Calculated properties

Crystal	Symmetry	System	Functional	Mixing enthalpy [meV/atom]	Solid-solution interaction parameter W [eV per shared site]	Theoretical density [g cm⁻³]	(V − V_Vegard)/V_Vegard [%]
La2Bi0.267Te0.733O2	I4/mmm, tetragonal	random solid solution	DFT (r2SCAN)	14.4	0.367	6.64	0.8